AM05 gives RuSi (ruthenium monosilicide) [Fm-3m, #225] (remark: doubtful) a D(E) averaged from about 0.2 eV below to about 0.2 eV above E<sub>F</sub> of 0.258 states/eV per atom.

PBE+D3(BJ) predicts that Ru2ClBr5 [Amm2] (-1.5% uniaxial strain along [100]) has a mean atomic volume of 25 A^3/atom.

HSE06+D3(BJ) gives InGa<sub>3</sub>Se<sub>4</sub> [P3m1, #156] (+1% equibiaxial strain in (0001)) a calculated smallest direct gap of 1.140 eV.

PBE gives In3Al2NSb4 [R3m] a D(E) averaged from about 0.2 eV below to about 0.2 eV above E<sub>F</sub> of 0.173 states/eV per atom.